First-principles data

r2SCAN meta-GGA predicts that Sc2GaN3 in I4/mmm has a V/N of 10.9 Å³ per atom.

GGA-PBEsol predicts that ScInAlN₃ in Cm ((001) in-plane biaxial strain of -1.2%) has a V/N of 10.7 Å³ per atom.

SevenNet-l3i5 (machine-learned potential) gives MgLu₂TiO₆ in P4/mmm a V/N of 11.3 Å³ per atom.

GGA-PBEsol predicts that rock-salt HfB in Fm-3m has a V/N of 13.8 Å³ per atom.